Computed values

- GaN [No. 186], P_N at an (a+c)-type threading mixed dislocation, Burgers vector 1/3⟨11-23⟩, line along [0001], glide plane (1-100), lowest core structure found, one defect per 10.4 Å of line: DFT-r2SCAN distance from P to its nearest atom (in the bulk, charge 0) 2.2 Å, Löwdin charge of P (in the bulk, charge 0) -0.21 e, relaxation volume (in the bulk, charge 0) 14.3 Å³
- W [Im-3m], P on W's site at the 1/2⟨111⟩ screw dislocation, Burgers vector 1/2⟨111⟩, line along ⟨111⟩, one defect per 8.2 Å of line: DFT-PBEsol distance from P to its nearest atom (at the core) 2.58 Å, Löwdin charge of P (at the core) -0.14 e, distance of its best site from the core's centre 1.6 Å, excess Voronoi volume of its best site in the clean core 3.4 %
- BN [No. 216], P replacing N at the coherent twin interface with (111) twin plane, a rotation twin, charge 0: DFT-r2SCAN distance from P to its nearest atom (on the site nearest the fault plane) 1.769 Å, distance from P to its nearest atom (far from the fault) 1.767 Å, relaxation volume (far from the fault) 10.8 Å³